First-principles data

formula, space group, system, method, remark, surface formation energy [J m⁻²]
Pt₄BaK(111) surface, No. 216, -, r²SCAN+rVV10, -, 1.2
Sr2Pd2Al, Fdd2, (011) surface, r2SCAN, -, 0.8
RhScGe(101) surface, No. 62, -, r2SCAN, -, 1.5
AlGaCu(011̄2) surface, No. 166, -, r2SCAN, -, 1.2
SnBr₂F₂(001) surface, No. 123, -, rev-vdW-DF2, -, 0.0
AlAgGeSe₄(121) surface, No. 82, -, r²SCAN+rVV10, may be polar, 0.7
BiGa₃Hf₂(010) surface, No. 63, -, r2SCAN, -, 0.6
NbZrGe(101) surface, No. 62, -, r2SCAN, -, 2.1